First-principles data

the gas-phase dissociative electron attachment e⁻ + RuI2(CO) → RuI(CO) + I⁻ / PBE0-D3(BJ)//ωB97X-D3(BJ) (remark: not checked against measurements; a ground state's spin is unsure) / thermodynamic threshold energy at 0 K -0.45 eV
amorphous SiO₂ surface bearing 4.1 OH groups per nm², RuO4 adsorbed on a full inhibitor layer of HCOOH (bound by HCOOH + OH* → CHO2* + H2O; 4.1 per nm²), less one molecule per cell,, 1.45 nm² supercell / transition-state theory on rev-vdW-DF2//r²SCAN+rVV10 (remark: not checked against measurements; one patch of a glass that a learned potential made; the slab has a lower form; with estimated vibrations) / kB T² d ln k_des/dT for molecular desorption at 250 °C 0.38 eV / 150 °C rate constant for desorption as the intact molecule, as log10(k/s⁻¹) 10.9 / 250 °C rate constant for desorption as the intact molecule, as log10(k/s⁻¹) 11.7 / 350 °C rate constant for desorption as the intact molecule, as log10(k/s⁻¹) 12.3
clean (0001) surface of ruthenium, surface Ru atom (bonded to 9 Ru, and to Al and C of the adsorbate; 0.1 Å above the adsorbate-free surface's top heavy atom; one of 3 alike) beside intact adsorbed AlMe3, surface coverage 0.99 nm⁻² / r²SCAN+rVV10 (remark: at best metastable, as a reacted form is lower) / minimum bond distance r_min(Ru–Ru) 2.61 Å / d_max(Ru–Ru) 2.86 Å / interatomic distance of the Ru-Al bond (substrate to adsorbate) 2.51 Å / interatomic distance of the Ru-C bond (substrate to adsorbate) 2.54 Å
gaseous AlCl(NH3), name: amminechloroaluminium / ωB97M-V//ωB97X-D3(BJ) (remark: not checked against measurements; the ion is at best metastable) / VDE (fragmented anion, loosely held together) 0.26 eV
amorphous oxide of Ga and Zn in the atomic ratio 1:2, O atom (bonded to 2 Ga and 1 Zn; 3.35 Å from the defect) at interstitial H (charge +1; as a hydroxyl; nearest metals Ga at 2.4 Å, Zn at 2.5 Å, Zn at 2.6 Å, Ga at 2.8 Å and Zn at 3.1 Å) / HSE06 on r²SCAN geometries (remark: such values missed their lab check; a learned potential made the glass) / ¹⁷O C_Q 4.02 MHz
cubic Y₂O₃ [Ia3̄, cubic], As atom occupying an Y lattice site, Wyckoff 8a site, 6-fold coordinated by O, mean neighbour distance 2.28 Å / DD-RSH-CAM / max. stable charge state q 2 e / minimum stable charge q_min -2 e
gas-phase ion-pair formation e⁻ + Se(SMe)2 → Se(SMe)⁺ + SMe⁻ + e⁻ / PBE0-D3(BJ)//ωB97X-D3(BJ) (remark: not checked against measurements) / thermodynamic threshold energy at 0 K 8.95 eV
amorphous In-Ga-Zn-O (In:Ga:Zn = 3:1:1), O atom (bonded to 3 In and 1 Ga; 2.85 Å from the defect) at interstitial H (charge +1; as a hydroxyl; nearest metals In at 2.4 Å, In at 2.5 Å, In at 2.6 Å, Ga at 3.1 Å and In at 3.1 Å) / r2SCAN (remark: such values missed their lab check; a learned potential made the glass; the sign means little, as η is near 1) / ¹⁷O C_Q -1.48 MHz / quadrupolar asymmetry 0.92